First-principles data

Within the study of doping limits (r2SCAN, against HSE06's band edges), Cu$_{2}$Al$_{2}$TeS$_{3}$ (space group #5) is found to have an n-type doping limit below the CBM of 1.03 eV, a p-type doping limit relative to the valence band maximum of 0.19 eV and a lower of the n-type and p-type doping limits of 0.19 eV.

α-cristobalite GeO2 (space group P41212) was studied in the study of doping limits (r2SCAN, against HSE06's band edges), where its n-type doping limit below the CBM equals -0.29 eV.

Within the study of doping limits (r2SCAN, against HSE06's band edges), In2AlP3 (space group I-4m2) is found to have an n-type doping limit below the CBM of -0.31 eV, a p-type doping limit relative to the valence band maximum of -0.21 eV and a lower of the n-type and p-type doping limits of -0.31 eV.

CuAlMo$_{2}$O$_{8}$ (space group #2) was studied in the study of doping limits (r2SCAN, against HSE06's band edges), where its n-type doping limit below the CBM equals 1.50 eV.

Cs₂NaSbCl₆ double perovskite (space group Fm3̄m, #225) was studied in the study of doping limits (r2SCAN+rVV10, against HSE06's band edges), where its n-type doping limit below the CBM equals 2.08 eV.

KScTe$_{2}$ (space group #194) was studied in the study of doping limits (r2SCAN, against HSE06's band edges), where its n-type doping limit below the CBM equals -0.59 eV and its p-type doping limit relative to the valence band maximum equals -0.69 eV.

Within the study of doping limits (r2SCAN, against HSE06's band edges), beta-Ga2Se3 (space group Cc) is found to have an n-type doping limit below the CBM of 0.01 eV and a p-type doping limit relative to the valence band maximum of -0.02 eV.

In4SeS4 (space group Cm) was studied in the study of doping limits (r2SCAN+rVV10, against HSE06's band edges), where its n-type doping limit below the CBM equals -0.60 eV.

BAs (space group #186) was studied in the study of doping limits (r2SCAN+rVV10, against HSE06's band edges), where its n-type doping limit below the CBM equals -0.05 eV and its p-type doping limit relative to the valence band maximum equals -1.02 eV.

HgIn$_{2}$(P$_{2}$S$_{6}$)$_{2}$ (space group #3) was studied in the study of doping limits (r2SCAN+rVV10, against HSE06's band edges), where its n-type doping limit below the CBM equals 0.53 eV.

Ba$_{3}$Sr$_{3}$Lu$_{2}$Ir$_{2}$O$_{12}$ (space group #155) was studied in the study of doping limits (r2SCAN, against HSE06's band edges), where its n-type doping limit below the CBM equals 2.30 eV.

Sr$_{2}$Cu$_{2}$ZrSe$_{5}$ (space group #12) was studied in the study of doping limits (r2SCAN, against HSE06's band edges), where its n-type doping limit below the CBM equals -0.18 eV and its p-type doping limit relative to the valence band maximum equals -0.08 eV.